Calculated properties

Q: What does DFT (PBE) give for Mg7SeTe6 (R-3m, No. 166) ((0001)-plane biaxial strain: +2.4%, cell clamped out of plane)?
A: The mean nearest-neighbour distance is 2.994 Å, the minimum first-shell distance around Se is 2.905 Å and the distance from Se to its farthest first-shell neighbor is 2.905 Å.

Task: estimate the PBE+D3(BJ) result for CuC5N3H4S (P21, No. 4) ((001)-plane biaxial strain: +1%, cell clamped out of plane).
Answer: mean nearest-neighbour distance 1.235 Å, minimum first-shell distance around Cu 1.888 Å and distance from Cu to its farthest first-shell neighbor 1.993 Å

Task: estimate the r2SCAN meta-GGA result for ordered Hf0.5Zr0.5TaO4 (Pm, No. 6) (under uniaxial strain of -4.5% in the [100] direction, other dimensions fixed).
Answer: mean nearest-neighbour distance 2.046 Å, minimum first-shell distance around Hf 2.044 Å and distance from Hf to its farthest first-shell neighbor 2.179 Å

Task: estimate the PBE+D3(BJ) result for Mo3ReS4Se4 (P3m1) (+2% biaxial strain in the (0001) plane, other dimensions held).
Answer: mean nearest-neighbour distance 2.451 Å, minimum first-shell distance around S 2.376 Å and distance from S to its farthest first-shell neighbor 2.421 Å

Q: What does DFT (PBEsol) give for WRuIrCo (Pmmm, No. 47) (under uniaxial strain of +1.5% in the [100] direction, other dimensions fixed)?
A: The mean nearest-neighbour distance is 2.652 Å, the minimum first-shell distance around Ir is 2.652 Å and the distance from Ir to its farthest first-shell neighbor is 2.681 Å.

Q: What does r2SCAN meta-GGA give for PbNi2O3 (Cmmm, No. 65) (using the PbPd2O3 cell parameters)?
A: The mean nearest-neighbour distance is 2.065 Å and the average distance from the Ni site to its 4 nearest neighbors is 2.012 Å.

Q: What does rVV10 give for GeIn3SbS7 (P3m1, No. 156) (using the GeBi3SbS7 cell parameters)?
A: The mean nearest-neighbour distance is 2.702 Å and the average distance from the In site to its 6 nearest neighbors is 2.778 Å.

Q: What does DFT (PBEsol) give for Cs2CuScCl6 (P-3m1, No. 164) (using the Cs2CuAlCl6 cell parameters)?
A: The mean nearest-neighbour distance is 2.693 Å and the average distance from the Sc site to its 6 nearest neighbors is 2.473 Å.